Computed values

Calculations on Ba5Ca (P4/mmm) with r2SCAN yield a magnetisation μ0M of 0.009 T and a degree of spin polarisation at the Fermi energy of 16 %.